| crystal | symmetry | case | method | remark | result |
|---|---|---|---|---|---|
| Cu$_7$GaSi$_2$ | I4/mmm, #139 | (100) surface plane, slab thickness = 5.9 Å | LDA | - | density of states within about 0.2 eV of the Fermi energy 0.308 states/eV per atom |
| HgZn$_2$S$_2$Se | P3m1, #156 | (11$\bar{2}$0) surface plane, slab thickness = 6.0 Å | PBEsol | - | ionisation energy 5.75 eV |
| TiSn3S5Se3 | Pm | - | HSE06+D3(BJ) | - | calculated largest E$_g$ near the Fermi energy 0.305 eV; calculated highest occupied to lowest unoccupied eigenvalue gap 0.305 eV |
| Al$_3$BP$_3$Sb | Amm2, #38 | - | PBEsol | - | calculated largest E$_g$ near the Fermi energy 0.596 eV; calculated highest occupied to lowest unoccupied eigenvalue gap 0.596 eV |
| Cu$_8$Sb | - | (110) film, ca. 11 Å thick, outermost copper exchanged for silver | PBEsol | - | avg. NN distance r$_{NN}$ 2.570 angstrom; out-of-plane distance between the outermost atoms 11.36 angstrom; nearest-neighbour separation between a substitutional atom and the host film 2.749 angstrom |
| Pt3Pd7 | P-1 | Ag substituting for Pd (site 1 of 4), 1 in 21 | PET-OMat-S (machine-learned potential) | - | substitution energy 0.10 eV |
| Y$_6$Sb$_2$As$_3$Te | P$\bar{1}$, #2 | neutral interstitial Te, relative to the pure elements, supercell of 36 atoms | BEEF-vdW | doubtful: it includes the strain energy of another functional's geometry | E$_{form}$ 3.21 eV |
| NiC4N2H8O4 | C2/m | Cl substituting for O, 1 in 8 | r2SCAN+rVV10 | - | net spin magnetic moment per cell 5 Bohr magnetons; highest spin magnetic moment among all atomic sites 1.674 Bohr magnetons |